Task: estimate the r2SCAN meta-GGA result for PbTeF₆ (space group P2₁/c).
Answer: C44 21.3 GPa, C55 17.0 GPa, C66 14.3 GPa, C15 8.9 GPa, C25 4.7 GPa and C35 3.3 GPa

Q: What does r2SCAN meta-GGA give for V₂MnCoIr₂Al₂ (space group P4̄m2)?
A: The d(log moment)/d(log volume) is 1.98 and the modulus of hydrostatic compression is 186 GPa.

Task: estimate the r²SCAN+rVV10 result for GeNb₂Te₄ (space group P2₁/c).
Answer: C11 138 GPa, C12 36.9 GPa, C13 9.4 GPa, C22 142 GPa, C23 12.6 GPa and C33 35.6 GPa

Task: estimate the r2SCAN meta-GGA result for Zr3Pd2N (space group Cmmm).
Answer: perceptual lightness L* 76, a* 0.00, CIE 1976 b* coordinate 1 and chroma in the CIE L*a*b* colour space 1

Task: estimate the HSE06 hybrid DFT result for C18H14N2O2 (space group P-1).
Answer: calculated min. direct gap 3.62 eV and calculated E_g (with SOC) 3.49 eV

Q: What does r2SCAN meta-GGA give for RuIrGa2 (space group P4/mmm)?
A: The mean Bader basin volume V_Bader of Ru is 15.9 Å3, the mean Bader basin volume V_Bader of Ir is 18.2 Å3 and the mean Bader basin volume V_Bader of Ga is 10.2 Å3.

Task: estimate the r²SCAN+rVV10 result for C₂₄H₁₆Cl₂Cu₂N₂O₂ (space group P1̄).
Answer: zz component of the N electric-field-gradient tensor in its principal axis system -5.28 ×10²¹ V/m², asymmetry parameter of the electric field gradient at N 0.33, absolute value of the nuclear quadrupole coupling constant of nitrogen 2.61 MHz, N NQR frequency ν_NQR (highest line) 2.18 MHz, zz component of the Cu electric-field-gradient tensor in its principal axis system 8.73 ×10²¹ V/m² and asymmetry parameter of the electric field gradient at Cu 0.77

Task: estimate the r2SCAN meta-GGA result for ThCo2As2 (space group P4/nmm).
Answer: ω_p 3.23 eV, √⟨v_F²⟩ 4.55 ×10⁵ m/s, product of electrical resistivity ρ and carrier mean free path λ 22.2 ×10⁻¹⁶ Ω m², min. plasma freq. 1.28 eV, ω_p,max 3.85 eV and ρ_0λ along the best axis 15.6 ×10⁻¹⁶ Ω m²